Calculated properties

When the 180° domain wall on (010) in polar orthorhombic (Pca21) Hf0.125Zr0.875O2 (with the tetragonal pattern reversed and the polar layers in register, which is locally Pbca, one random arrangement of 168 sites) is calculated with PBEsol on r2SCAN+rVV10 geometries (remark: not checked against measurements), the wall energy is -12 mJ/m² and the mean barrier for the wall to move one step, held flat (with oxygen crossing the cation plane) is 210 mJ/m².

We ran scalar-relativistic LDA on an isolated pair of neutral Ga and Ge atoms (lowest electronic state found, relative to the separate atoms) (remark: not checked against measurements) and found that its interaction energy (1.2 Å apart) is 37.89 eV, its interaction energy (1.3 Å apart) is 23.43 eV, its interaction energy (1.4 Å apart) is 14.18 eV, its interaction energy (1.5 Å apart) is 8.145 eV, its interaction energy (1.6 Å apart) is 4.184 eV and its interaction energy (1.8 Å apart) is -0.072 eV.

When the reaction CClI$_2$(g) + e⁻ → CI$_2$(g) + Cl⁻(g) is calculated with B2GP-PLYP-D3(BJ)//ωB97X-D3(BJ) (remark: not checked against measurements), the thermochemical threshold energy at 0 K is -0.40 eV.

When the reaction HfCl4 → HfCl3* + Cl* at a full inhibitor layer of butylamine (bound by BuNH2 → C4H10N* + ½ H2; 2.5 per nm²), less one molecule per cell, on bare Ru(0001) (1.57 nm² cell) is calculated with r2SCAN+rVV10, the reacting Hf-Cl distance at the transition state is 3.20 Å, the reacting Hf-Ru distance at the transition state is 3.56 Å and the reacting Cl-Ru distance at the transition state is 2.55 Å.

When gaseous Fe(dmbd)(CO)2⁻ (anion of: dicarbonyl(2,3-dimethylbutadiene)iron) is calculated with ωB97M-V//ωB97X-D3(BJ), the ground-state spin multiplicity is 2.

We ran transition-state theory on r2SCAN+rVV10 (no better than guessing on published processes) on the initial uptake of (1-ethyl-1,4-cyclohexadiene)(ethylbenzene)ruthenium after the inhibitor 3-hexyne (100 Pa; a layer with a one-molecule gap in each cell wherever it stays) on clean Ru(0001) vs. amorphous SiO$_2$ with 4.1 OH/nm² (precursor pressure of 10 Pa) (remark: this method missed its lab check on sticking probabilities; first steps on ideal surfaces, not a film's selectivity; one patch of a glass that a learned potential made; the limits are for a further step that takes 1 s or no time; the reference surface relaxed to a lower form; the slab has a lower form; this approach missed its lab check on selectivity; uptake on Ru(0001) is rough; uptake on SiO2 is rough) and found that its lower limit of log10 of the uptake rate on Ru(0001) over that on SiO2 (150 °C) is -50.3, its lower limit of log10 of the uptake rate on Ru(0001) over that on SiO2 (250 °C) is -41.3, its lower limit of log10 of the uptake rate on Ru(0001) over that on SiO2 (350 °C) is -34.6, its upper limit of log10 of the uptake rate on Ru(0001) over that on SiO2 (150 °C) is -46.0, its upper limit of log10 of the uptake rate on Ru(0001) over that on SiO2 (250 °C) is -34.1 and its upper limit of log10 of the uptake rate on Ru(0001) over that on SiO2 (350 °C) is -27.0.

When oxygen vacancy (V_O) close to the interface between amorphous Al$_2$O$_3$ and amorphous InGaZnO$_4$ (d = 0.6 Å from interface 1 into a-Al$_2$O$_3$, local coordination 3 × Al) is calculated with TASK (remark: one site in one model; shallow levels aren't counted; a lower structure may be missing), the stable charge across the gap of amorphous InGaZnO4 is 2 e.

We ran rev-vdW-DF2 on (CH$_3$)$_3$CNH$_2$* → (CH$_3$)$_3$CNH* + H* on the Al-terminated Al$_3$Ta(110) surface (remark: not checked against measurements) and found that its reaction energy (each species adsorbed separately) is -0.11 eV.

We ran r2SCAN+rVV10 on wz-GaN:Mg,Nb with 8.33% Mg and 4.17% Nb as percentages of all cation sites (zero stress, one Ga$_{42}$Mg$_4$Nb$_2$N$_{48}$ SQS supercell, coherent switching path through the planar layered-hexagonal structure) and found that its volume per cation site (at the transition state) is 22.45 Å³, its c/a ratio (at the transition state) is 1.400 and its computed band gap (at the transition state) is 1.9 eV.

We ran transition-state theory with Eckart tunneling on ωB97M-V//ωB97X-D3(BJ) on the gas-phase protolysis Ni(CH2CHCH2)Cp + CH3OH → Ni(CH2CHCH2)(CH3O) + CpH (remark: this method missed its lab check on rates) and found that its log10 of the rate constant in cm³ molecule⁻¹ s⁻¹ (100 °C, high-pressure limit) is -27.3, its log10 of the rate constant in cm³ molecule⁻¹ s⁻¹ (200 °C, high-pressure limit) is -24.1, its log10 of the rate constant in cm³ molecule⁻¹ s⁻¹ (300 °C, high-pressure limit) is -22.4 and its log10 of the rate constant in cm³ molecule⁻¹ s⁻¹ (400 °C, high-pressure limit) is -21.1.

We ran r2SCAN+rVV10 on the reaction Ta(NMe2)5 → C10H29N5Ta* + H* (by C-H scission; Ta(NMe2)5 = pentakis(dimethylamido)tantalum) at a full inhibitor layer of acetic acid (bound by AcOH → C2H3O2* + ½ H2; 6.7 per nm²), less one molecule per cell, on clean Cu(111) (slab cell with a surface area of 1.48 nm²) (remark: not checked against measurements; the inhibitors move aside, over an unknown barrier) and found that its transition-state energy (relative to the separated reactants) is 0.95 eV, its activation barrier (from the adsorbed state) is 1.81 eV, its shift of the transition-state energy by the inhibitor (inhibited less uninhibited surface, each at its best site) is 1.60 eV and its reaction energy (from the separated reactants to the adsorbed products) is -0.46 eV.

We ran HSE06 on r2SCAN geometries on an In atom (neighbours O at 2.06, 2.08, 2.15 and 2.15 Å; nearest metal Ga at 2.97 Å; 2.15 Å from the defect) at an O vacancy (charge +1; the missing O was bonded to 1 In, 2 Ga and 1 Zn; nearest metals Ga at 1.8 Å, Ga at 1.9 Å, In at 2.2 Å, Zn at 2.2 Å and In at 3.7 Å) in amorphous In-Ga-Zn oxide (In:Ga:Zn = 2:1:1) (remark: a learned potential made the glass; this form is never the stable one in HSE06) and found that its net s spin on the atom (in its PAW sphere) is 0.026 electrons, its net p spin on the atom (in its PAW sphere) is 0.020 electrons and its net d spin on the atom (in its PAW sphere) is 0.009 electrons.

We ran LAK on MgGa (I41/a) (r2SCAN structure) and found that its mean Fermi velocity is 8.62 ×10⁵ m/s.

When the reaction Ir(hfac)(CO)2* → Ir(CF3C(O)CC(CF3)O)(CO)2* + H* on Ir(211) (hfac: hexafluoroacetylacetonate) is calculated with r2SCAN+rVV10//rev-vdW-DF2 (remark: this method puts whole depositions too far uphill), the reaction energy (each species adsorbed separately) is -0.19 eV.

When layered perovskite Sr$_4$Ti$_3$O$_{10}$ (Ruddlesden-Popper type) with Zr occupying 1 of the Ti sites in every 2 formula units (SG C2/m, stress = 0, ideal RP axes a ≤ b) is calculated with PBEsol on r2SCAN+rVV10 geometries (remark: not checked against measurements), the mean Born effective charge of Zr along a is 6.50 e, the mean Born effective charge of Zr along b is 6.50 e, the mean Born effective charge of Zr along c is 5.96 e, the mean Born effective charge of O along a is -3.04 e, the mean Born effective charge of O along b is -3.04 e and the mean Born effective charge of O along c is -2.89 e.

We ran r2SCAN+rVV10 on an O atom (in C5H13O2Si; bonded to C and Si; accepting an H bond from O; one of 2 alike) of the adsorbed product of the step O-H* + Si(nPr)(OMe)3 → O-Si(nPr)(OMe)2* + MeOH on a-SiO$_2$ functionalized with OH at 4.1 groups/nm² (surface coverage 0.69 nm⁻²) (remark: one small patch, and a learned potential made the glass; the surface is metastable, as it has a lower form; the product may have lower forms) and found that its bond length O-C is 1.43 Å, its bond length O-Si is 1.64 Å, its hydrogen-bond length from H to its acceptor (accepted from O) is 1.78 Å and its height above the adsorbate-free surface's top heavy atom is 1.1 Å.

When fcc Rh(100) with an ordered adlayer of one H atom per primitive surface cell (primitive surface cell) is calculated with PBEsol + Boltzmann transport (remark: the same calculation in r2SCAN missed its lab check; the layer's order was imposed; the layer has no moiré or disorder to scatter from), the diffuseness 1 - p of electron scattering (share of drift momentum lost, 0 if specular) is 0.300 and the added resistivity times thickness per surface of a thick film is 2.01 μΩ cm nm.

When rhombohedral ScHCl (R$\bar{3}$m, no. 166) (relaxed using the r2SCAN functional) is calculated with HSE06 + Boltzmann transport with a constant mean free path (remark: the same calculation in r2SCAN missed its lab check; without dispersion, so weakly bound layers or chains may lie too far apart; so anisotropic that a polycrystal's value can lie far from the mean; numerically unsure, as it hardly conducts in one direction), the apparent carrier density from the size of the mean Hall coefficient at 295 K is 0.0667 ×10²² cm⁻³.

We ran r2SCAN on r2SCAN+rVV10 geometries on reacted GaMe3 (split into CH3Ga (on O) and 2 × CH3 (on Al)) on clean (0001) face of Al$_2$O$_3$ in the alpha phase (surface coverage 0.73 nm⁻²) (remark: other products may be lower) and found that its shift of the vacuum level by the adsorbate (relative to the adsorbate-free surface) is 0.48 eV.

When magnesium-doped wurtzite BeO (41.7% of cation sites) (cell and ions relaxed to zero stress, single Be$_{28}$Mg$_{20}$O$_{48}$ SQS cell) is calculated with r2SCAN+rVV10, the mean Born effective charge of Be (perpendicular to c) is 1.82 e, the mean Born effective charge of Be (along c) is 1.85 e, the mean Born effective charge of Mg (perpendicular to c) is 1.87 e, the mean Born effective charge of Mg (along c) is 2.01 e, the mean Born effective charge of O (perpendicular to c) is -1.84 e and the mean Born effective charge of O (along c) is -1.92 e.

We ran r2SCAN meta-GGA on C on Si's site next to a vacancy of N in β-Si3N4 (P63/m) (charge +3, on the N site with 3 Si at 1.73 Å) and found that its Bader charge of N (one atom 1.8 Å from the defect's centre) is -1.83 e, its Bader charge of N (mean over 2 atoms 1.9 Å from the defect's centre) is -1.81 e, its Bader charge of Si (one atom 2.8 Å from the defect's centre) is 3.07 e, its Bader charge of Si (one atom 2.9 Å from the defect's centre) is 3.07 e, its Bader charge of N (mean over 3 atoms 3.0 Å from the defect's centre) is -2.30 e and its Bader charge of Si (mean over 2 atoms 3.2 Å from the defect's centre, the lower in value of 2 sorts there) is 2.96 e.

We ran optB88-vdW//r2SCAN+rVV10 on the reaction Mo(PhEt)2 → C16H19Mo* + H* (by C-H scission, on the surface's metal atoms; Mo(PhEt)2 = bis(ethylbenzene)molybdenum) at a full inhibitor layer of butylphosphonic acid (bound by BuPO3H2 → PC4H10O3* + ½ H2; 5.6 per nm²) on bare TiN(100) surface (slab cell with a surface area of 1.78 nm²) (remark: not checked against measurements; a surface atom is drawn up, over an unknown barrier; from a constrained structure, not a true saddle; its electronic state is in doubt) and found that its transition-state energy (relative to the separated reactants) is 7.90 eV, its activation barrier (from the adsorbed state) is 8.63 eV and its shift of the transition-state energy by the inhibitor (inhibited less uninhibited surface, each at its best site) is 8.00 eV.

We ran r2SCAN+rVV10 on monoclinic ZrO$_2$ (space group P21/c) in which lanthanum substitutes for 6.25% of the cations, filling one by one consecutive cation layers normal to b of the polar phase, and 1.56% of the oxygen sites are left empty to compensate (fully relaxed Zr$_{30}$La$_2$O$_{63}$ supercell) and found that its effective coordination number of La is 6.4, its mean bond length of La is 2.380 Å, its effective coordination number of Zr is 6.6, its mean bond length of Zr is 2.141 Å, its effective coordination number of O is 3.3 and its mean bond length of O is 2.147 Å.

We ran HSE06 hybrid DFT on the C interstitial (C$_\text{i}$) in monoclinic HfO$_2$ (net spin moment: 1 μB for charge +3, 0 μB for charge +2, metastable defect configuration for charge +2) (remark: one charge is never the lowest (negative U); the host also self-traps holes; such energies were too low in their lab check) and found that its vertical emission energy if radiative (hole capture at charge +2) is 0.51 eV and its vertical photoionization energy (hole release from charge +3) is 4.23 eV.